Simulation summary

crystal & space group & case & method & remark & result \\
\hline
monoclinic HfO2 & P2_1/c & interstitial Li paired with a substitutional Sc impurity at the Hf site, charge +1, spin 1/2, about C1 symmetry, nucleus: Sc with 7 O at 2.04 to 2.27 Å and 1 Li at 2.43 Å, part of the defect, 2.19 Å from the atom with the most spin & DD-PBE0 on HSE06 geometries & not checked against measurements & nuclear quadrupole coupling constant of ⁴⁵Sc 8.22 MHz \\
wurtzite AlN & P6_3mc & vacancy on the N sublattice paired with a substitutional Sc impurity at the Al site, charge 0, spin 1/2, about Cs symmetry, nucleus: Sc with 4 N at 2.08 to 2.88 Å, part of the defect and with the most spin & PBEsol on HSE06 geometries & not checked against measurements & nuclear quadrupole coupling constant of ⁴⁵Sc 25.5 MHz \\
4H-SiC & - & substitutional Sc impurity at the Si site paired with a substitutional Ga impurity at the Si site, 4H polytype, charge -1, spin 1/2, on the hexagonal site of Si and the quasi-cubic site of Si, about Cs symmetry, nucleus: Sc with 4 C at 2.10 to 2.17 Å, part of the defect, 2.12 Å from the atom with the most spin & PBEsol on HSE06 geometries & not checked against measurements & nuclear quadrupole coupling constant of ⁴⁵Sc 9.53 MHz \\
HfZrO4 & Pc & substitutional Sc impurity at the Hf site paired with a substitutional Al impurity at the Zr site, polar orthorhombic phase, Hf and Zr in alternate (001) planes, charge -1, spin 1/2, about C1 symmetry, nucleus: Sc with 7 O at 2.04 to 2.41 Å, part of the defect, 2.41 Å from the atom with the most spin & r²SCAN on HSE06 geometries & not checked against measurements; this charge is never the stable one & nuclear quadrupole coupling constant of ⁴⁵Sc -27.9 MHz \\
MgO & Fm-3m & Sc on Mg's site next to interstitial H, charge +1, spin 1/2, about C3v symmetry, nucleus: Sc with 1 H at 1.93 Å and 6 O at 2.11 to 2.13 Å, part of the defect, 1.93 Å from the atom with the most spin & HSE06 & not checked against measurements; this charge is never the stable one & nuclear quadrupole coupling constant of ⁴⁵Sc 4.07 MHz; quadrupole asymmetry parameter 0.00 \\